Simulation summary

| crystal | space group | case | functional | remark | result |
|---|---|---|---|---|---|
| Ag | Fm-3m | free-standing 1.32 nm diameter [110] nanowire, 23 atoms per repeat, 300 K, current along the wire | PBEsol on rescaled r2SCAN geometries | not checked against measurements | conductance in the ballistic limit (Fermi energy shifted by -0.2 eV) 16.8 G₀; conductance in the ballistic limit (Fermi energy shifted by -0.1 eV) 16.1 G₀; conductance in the ballistic limit (Fermi energy shifted by +0.1 eV) 16.1 G₀; conductance in the ballistic limit (Fermi energy shifted by +0.2 eV) 15.9 G₀ |
| gaseous LaO⁻ | - | singlet, anion of: lanthanum monoxide | ωB97X-D3(BJ) | the ion may have a lower form | zero-point energy 0.048 eV; vibrational wavenumber in the harmonic approximation 773 cm^-1 |
| Si(001)–SiO2 interface model 3 | - | O atom (bonded to 2 Si at 1.63 to 1.64 Å with an angle of 131°; 3.5 Å from the defect's centre; 1.7 Å into the Si from the interface) at a Si dangling bond (backed by three Si, a model of the Pb1 centre) (charge -1; 0.7 Å into the Si from the interface) in a stack | HSE06 ΔSCF | atoms' shifts narrowly missed their lab check; one small model of the interface; includes this model's interface dipole | O 1s chemical shift from the average binding energy in the bulk-like region of the amorphous SiO2 in the absence of the defect -2.30 eV |
| adsorbate-free β-Ga2O3(010) | - | reaction Ga* + HfCl4(g) → [1 Hf in Ga's place, with 1 Cl adsorbed]* + GaCl3(g) at a top Ga atom (originally bonded to 3 O), 1.37 nm² slab cell | ωB97M-V//r2SCAN+rVV10 | not checked against measurements; the surface is metastable, as it has a lower form | reaction energy for the conversion step -2.32 eV |
| clean RuAl(110) surface | - | surface Al atom (bonded to 6 Ru and 3 Al, and to O of the adsorbate; level with the adsorbate-free surface's top heavy atom) beside adsorbed atomic O, 1.00 nm⁻² coverage | PBEsol ΔSCF on r2SCAN+rVV10 geometries | its lab check passed, but had no case like this; its calibration, in a metal, may not carry over | Fermi-referenced Al 2p3/2 XPS binding energy calibrated to a single measured peak 72.05 eV |
| monoclinic ZrO2 | P2_1/c, monoclinic | tungsten at an interstitial site | DD-RSH-CAM | a lower state may be missing; spin-orbit coupling matters here, and is left out; less sure for a partly filled d or f shell; this method missed its lab check | ε(3+/5+) − E_v 2.88 eV; E_c − ε(3+/5+) 3.41 eV; ε(2+/3+) − E_v 3.88 eV; E_c − ε(2+/3+) 2.40 eV; ε(1+/2+) − E_v 4.46 eV; E_c − ε(1+/2+) 1.83 eV |
| gaseous ScF | - | name: scandium monofluoride | ωB97M-V//ωB97X-D3(BJ) | spin-contaminated; not a one-electron transition, so may not be a spectrum's first strong band | Sc 4s component of the MO emptied upon vertical ionization 74 %; Sc 3d component of the MO emptied upon vertical ionization 17 %; proportion of the orbital losing an electron on vertical ionization that is not described by the free atoms' occupied shells 10 %; √⟨r²⟩ of the orbital emptied upon vertical ionization 1.9 Å |
| GaF3(01-12) at its fivefold site | - | reaction Ga(HCOO)3* → Ga vacancy + Ga(HCOO)3(g) at a top Ga atom (originally bonded to 5 F), 2.01 nm² cell | ωB97M-V//r2SCAN+rVV10 | not checked against measurements; a state may be metastable | E_des of the etch product 5.17 eV |
| gaseous Ir(MeCp)(cod)⁻ | - | doublet, anion of: (1,5-cyclooctadiene)(methylcyclopentadienyl)iridium | ωB97X-D3(BJ) | the ion is at best metastable | zero-point energy 7.936 eV |
| Si(001) channel with Al-doped HfO2/SiO2 as gate dielectric | - | O atom (bonded to 2 Si at 1.62 Å with an angle of 152°; 3.3 Å from the defect's centre; 1.0 Å into the amorphous SiO2 from the Si/SiO2 interface at the channel's upper face) at a Si dangling bond (backed by three Si) (charge +1; 1.0 Å into the Si from the Si/SiO2 interface at the channel's upper face) in a stack | r2SCAN ΔSCF on HSE06 geometries | atoms' shifts narrowly missed their lab check; one small model of the interface | O 1s core-level shift relative to the same atom in the defect-free structure 0.07 eV |
| gas-phase reaction PCl3 + NH3 → PCl2(NH2) + HCl | - | - | transition-state theory on PBE0-D3(BJ) | not checked against measurements; the barrier from the reactants' complex may be much higher | log10 of the pseudo-first-order rate constant in s⁻¹ at 100 Pa of co-reactant and 200 °C -0.7; log10 of the pseudo-first-order rate constant in s⁻¹ at 100 Pa of co-reactant and 300 °C -0.1; log10 of the pseudo-first-order rate constant in s⁻¹ at 100 Pa of co-reactant and 400 °C 0.3 |
| zinc-blende GaP | F-43m | interstitial P, in its lowest form at each charge | DFT (r2SCAN) | not checked against measurements | ε(0/1+) − E_v 0.89 eV; pressure coefficient of the (+1/0) transition level relative to the valence band maximum -10 meV/GPa; pressure coefficient of E_C − ε(+1/0) -9 meV/GPa |